DFT results

Within r²SCAN, the (331) surface plane of Ca2GaHg in No. 225 (remark: on (331), N next to Ca, H to Ca and Ga) is found to have a r2SCAN E_act for surface dissociation of NH3 (gas-phase initial state) of 0.10 eV, a r2SCAN NH3* dissociation barrier of 0.95 eV, a r2SCAN transition-state energy for NH3 dissociation of 0.1 eV and a final-state energy for NH3 dissociation onto adjacent sites (r2SCAN) of -1.43 eV.

The (11-20) surface plane of Mg2Si2TeY2 in No. 160 was studied in r²SCAN (remark: on (11−20), with the saddle 0.26 eV below the gas), where its r2SCAN E_act for surface dissociation of NH3 (gas-phase initial state) equals 0.00 eV.